DFT results

r2SCAN-D4/SMD//B3LYP-D4 with 12 explicit outer waters run on ionization of C4H6NO4⁻ to its conjugate base C4H5NO4²⁻ and H⁺ in aqueous solution, ligand, in any protonation state: iminodiacetate (remark: the method's mean absolute error on like measurements is 2.0 log units; a structure keeps a stray imaginary mode) finished: acidity constant pK_a at 25 °C = 7.4
rev-vdW-DF2 run on single As-for-Mo substitution in the uppermost atomic plane of Mo(100) (remark: run without spin, though it may be magnetic; metastable, as the impurity lies lower away from the site) finished: As height above the topmost atoms of the clean surface = 0.02 angstrom, Δr(As) relative to the lattice site = 0.19 angstrom, closest arsenic–molybdenum contact distance = 2.68 angstrom, q_Bader(As) = -0.66 e, maximum displacement of the host atoms = 0.26 angstrom